{"compound": "interstitial H in amorphous InGaZnO4 (cooled at 270 K/ps)", "system": "168-atom sample no. 3, Fermi level at the conduction band minimum, against ½H2", "method": "DD-PBE0", "remark": "a learned potential made the glass; the activation energy is too high, to judge by measurements", "E_form,min + E_mig (long-range), charge +1 [eV]": 0.66}
{"compound": "H_i defect in amorphous In-Ga-Sn-Zn oxide (In:Ga:Sn:Zn = 2:1:1:2)", "system": "Δμ = 0 relative to ½H2, E_F = CBM, sample 3 with 145 atoms", "method": "HSE06 (relaxed in HSE06)", "remark": "a learned potential made the glass; the activation energy is too high, to judge by measurements on In-Ga-Zn oxides", "E_form,min + E_mig (long-range), charge +1 [eV]": 0.16}